Within ωB97X-D3(BJ), the gas-phase reaction Ru(dmbd)(CO)2 + Si(OH)(NH2)3 → RuH(OSi(NH2)3)(dmbd)(CO)2 (second reactant: a molecular model of a silanol on nitride; surface modeled: silicon nitride; dmbd: 2,3-dimethylbutadiene) (remark: the new group bends back onto the metal, which a surface may not allow) is found to have a ΣZPE(products) − ΣZPE(reactants) of 5.4 kJ mol⁻¹.